Calculated properties

formula & symmetry & case & theory & theoretical energy band gap [eV] \\
\hline
(100)-oriented AgCaS3Y surface & P21/m, no. 11 & film 21.9 angstroms in thickness & HISS & 2.0 \\
LaPd2Ga & P63/mmc & (10-10) surface, 11.4 Å film & GGA-PBEsol & 0.0 \\
Ag3Zn3In & P63/m & - & r²SCAN & 0.0 \\
SrRhO6I & P312 & - & HSE & 3.6 \\